Crystal, Space group, Functional, Remark, Refractive index at 589 nm
Pb2HgSnS4, Pmm2, DFT-r2SCAN, doubtful, 4.266